DFT results

DFT-r2SCAN run on amorphous Ga-Zn oxide (Ga:Zn = 1:5), Ga atom (neighbours O at 1.84, 1.86 and 1.87 Å; H at 1.62 Å; nearest metal Zn at 3.04 Å; 1.62 Å from the defect) at an O vacancy holding one H (charge -1; as H on metal; the missing O was bonded to 2 Ga and 1 Zn; nearest metals Ga at 1.6 Å, Zn at 2.0 Å, Ga at 2.9 Å, Zn at 3.0 Å and Zn at 3.3 Å) (remark: such values missed their lab check; a learned potential made the glass; metals trap two of the electrons, and in HSE06 such forms are almost never as stable as charge +1; the sign means little, as η is near 1) finished: C_Q(⁷¹Ga) = -9.2 MHz, quadrupolar asymmetry = 0.89